Computed values

cyclo[C(CH$_3$)(SiH$_3$)CHCHCHCH](ads) → MeCp(ads) + SiH$_3$(ads) on ZrSi$_2$(021) with Si termination (c < a < b setting); r2SCAN+rVV10//rev-vdW-DF2 (remark: the same calculation in rev-vdW-DF2 missed its lab check); intrinsic activation energy of the surface step, from the adsorbed reactant: 0.63 eV; E$_{TS}$ relative to the gas-phase reactant: -0.83 eV
TiN (Fm$\bar{3}$m, No. 225), vacancy-assisted Cd migration, on N's site, paired with a vacancy of N, rich limits set by the pure elements or spontaneous vacancies, ignoring other compounds; optB86b-vdW on r2SCAN geometries (remark: the same calculation in r2SCAN missed its lab check; diffusion in real samples may be far faster); activation energy for diffusion including vacancy formation in the titanium-rich limit: 3.22 eV; activation energy for diffusion including vacancy formation in the nitrogen-rich limit: 5.74 eV
Br/Mo(100) with 10.1 Br atoms nm⁻² adsorbed on the originally clean surface, reaction Br(g) → Br(surface), 0.79 nm² cell; RPBE//r2SCAN+rVV10 (remark: r2SCAN+rVV10 missed its lab check; r2SCAN+rVV10's magnetism here may be an artefact); ΔE$_r$ averaged over coverage from 0 to this value: -2.91 eV
ferroelectric orthorhombic HfO$_2$, H interstitial defect neighboring Al at the Hf position, charge +1, spin 1/2, about C1 symmetry; HSE06 (remark: a lower, rearranged state exists; the electron may be partly the host's own); total spin population on the Al atoms: 0.00 electrons; total spin population on the H atoms: 0.00 electrons; total spin population on the Hf atoms: -0.03 electrons; total spin population on the O atoms: 1.03 electrons
non-crystalline Ga-Zn oxide of metal composition Ga:Zn = 1:2, Zn atom (bonded to 4 O; 3.38 Å from the defect) at an O vacancy (charge +2; the missing O was bonded to 1 Ga and 2 Zn; nearest metals Zn at 2.0 Å, Ga at 2.0 Å, Zn at 2.2 Å, Ga at 3.2 Å and Zn at 3.2 Å); r²SCAN (remark: such values missed their lab check; a learned potential made the glass; includes a lasting rearrangement of the glass); C_Q(⁶⁷Zn): 19.7 MHz; electric field gradient asymmetry parameter: 0.76
surface reaction Al(CH$_3$CH(CH$_2$)CH$_3$)3(a) → Al(CH$_3$CH(CH$_2$)CH$_3$)2(a) + CH$_3$CH(CH$_2$)CH$_3$(a) on Al/Ni-terminated NiAl(110) with a preadsorbed PF$_3$ density of 1.8 nm⁻², 1.64 nm² cell; r2SCAN+rVV10//rev-vdW-DF2 (remark: the same calculation in rev-vdW-DF2 missed its lab check on clean surfaces' barriers; the saddle has no imaginary mode on a rigid slab; the clean surface's value is doubtful); ΔΔE_TS (covered − clean, each vs. gas phase): -0.12 eV
reaction ScBr3* + Si* → ScBr2* + SiBr* on Sc/Si-terminated ScSi(010) (axes c < a < b); harmonic transition-state theory on RPBE//rev-vdW-DF2 (remark: an adsorbate has partly split); log10 of the reverse rate constant in s⁻¹ at 300 °C, per site at unit coverages: 10.2
rutile GeO$_2$ (P4$_2$/mnm, No. 136), Fe at the Ge position, charge -1, spin 5/2, about D2h symmetry, nucleus: Ge with 6 O at 1.84 to 1.93 Å, 2.87 Å from the atom with the most spin, mean of 2 alike; HSE06 (remark: the isotropic part lacks core polarization); isotropic ⁷³Ge hyperfine constant: -0.75 MHz; anisotropic ⁷³Ge hyperfine coupling constant b (A∥ = a + 2b): -0.12 MHz
hydroxylated monoclinic ZrO$_2$($\bar{1}$11) surface (4.5 bridging OH/nm²), C atom (bonded to 2 H, C and S) of intact adsorbed HexSH, coverage 0.75 per nm²; r2SCAN ΔSCF on r2SCAN+rVV10 geometries (remark: its lab check passed, but had no case like this; at best metastable, as a reacted form is lower); C 1s BE (vs. E$_{vac}$ of the adsorbate-free surface, one-point calibration to experiment): 290.30 eV
Mg3CdTe4 (P-43m), interstitial W, an ordered alloy, with the pure elements as reservoirs; rev-vdW-DF2 with HSE06 band edges (remark: a lower state may be missing; not checked against measurements); midgap formation energy: 5.60 eV; lowest-formation-energy charge state at midgap: 1 e
gas-phase abstraction from Ga(C$_2$H$_5$)$_3$ by atomic bromine to form Ga(CH$_3$CH)(C$_2$H$_5$)$_2$ and HBr; PBE0-D3(BJ)//ωB97X-D3(BJ); enthalpy of reaction at 298 K: 20.2 kJ/mol
the reaction CH2C(O)O* + O* → CHC(O)O* + OH* on Ir(100); RPBE//rev-vdW-DF2; E$_a$ relative to separately adsorbed reactants: 1.26 eV